With DD-PBE0 on HSE06 geometries, we obtain for Ti on Al's site next to interstitial H in wurtzite AlN (P63mc) (charge -1, spin 1/2, about Cs symmetry, nucleus: Al with 4 N at 1.83 to 1.91 Å, 3.17 Å from the atom with the most spin, mean of 2 alike) (remark: the isotropic part lacks core polarization) an isotropic ²⁷Al HFCC of 23.7 MHz and an axial part b of the aluminum-27 hyperfine interaction (A∥ = A<sub>iso</sub> + 2b) of 1.46 MHz.